crystal, symmetry, theory, result
AuInLaZn, "F4̄3m, #216", r²SCAN, bare plasma frequency ω_pl 6.14 eV; RMS Fermi velocity 9.21 ×10⁵ m/s; product of electrical resistivity ρ and carrier mean free path λ 12.3 ×10⁻¹⁶ Ω m²
BaSrMg2In2, P-3m1, r²SCAN, bare plasma frequency ω_pl 2.85 eV; RMS Fermi velocity 4.81 ×10⁵ m/s; product of electrical resistivity ρ and carrier mean free path λ 30.9 ×10⁻¹⁶ Ω m²; smallest principal plasma frequency 2.60 eV; maximum plasma frequency 2.97 eV; ρλ along the most favorable axis 29.5 ×10⁻¹⁶ Ω m²
Au₂RhSc₃, "P4/mmm, #123", r²SCAN, bare plasma frequency ω_pl 5.36 eV; RMS Fermi velocity 5.93 ×10⁵ m/s; product of electrical resistivity ρ and carrier mean free path λ 10.7 ×10⁻¹⁶ Ω m²; smallest principal plasma frequency 4.46 eV; maximum plasma frequency 5.75 eV; ρλ along the most favorable axis 9.45 ×10⁻¹⁶ Ω m²
Cu₁₅PtZn₄, "P4/mmm, #123", r²SCAN, bare plasma frequency ω_pl 6.94 eV; RMS Fermi velocity 9.24 ×10⁵ m/s; product of electrical resistivity ρ and carrier mean free path λ 9.78 ×10⁻¹⁶ Ω m²; smallest principal plasma frequency 6.40 eV; maximum plasma frequency 7.19 eV; ρλ along the most favorable axis 9.18 ×10⁻¹⁶ Ω m²
Ge₃La₂Ni₄Si, "P4̄m2, #115", r²SCAN, bare plasma frequency ω_pl 4.21 eV; RMS Fermi velocity 4.18 ×10⁵ m/s; product of electrical resistivity ρ and carrier mean free path λ 12.3 ×10⁻¹⁶ Ω m²; smallest principal plasma frequency 2.90 eV; maximum plasma frequency 4.74 eV; ρλ along the most favorable axis 9.78 ×10⁻¹⁶ Ω m²
Ag₃Ba₂P₄, "Ibam, #72", r²SCAN, bare plasma frequency ω_pl 2.97 eV; RMS Fermi velocity 5.64 ×10⁵ m/s; product of electrical resistivity ρ and carrier mean free path λ 32.8 ×10⁻¹⁶ Ω m²; smallest principal plasma frequency 2.61 eV; maximum plasma frequency 3.38 eV; ρλ along the most favorable axis 28.4 ×10⁻¹⁶ Ω m²
AuNiPdTi, "I4̄m2, #119", r²SCAN, bare plasma frequency ω_pl 4.12 eV; RMS Fermi velocity 4.98 ×10⁵ m/s; product of electrical resistivity ρ and carrier mean free path λ 15.0 ×10⁻¹⁶ Ω m²; smallest principal plasma frequency 3.96 eV; maximum plasma frequency 4.42 eV; ρλ along the most favorable axis 12.8 ×10⁻¹⁶ Ω m²
Bi₃PdSr₂, "Pmm2, #25", r²SCAN+rVV10, bare plasma frequency ω_pl 2.89 eV; RMS Fermi velocity 5.98 ×10⁵ m/s; product of electrical resistivity ρ and carrier mean free path λ 36.3 ×10⁻¹⁶ Ω m²; smallest principal plasma frequency 2.41 eV; maximum plasma frequency 3.42 eV; ρλ along the most favorable axis 27.3 ×10⁻¹⁶ Ω m²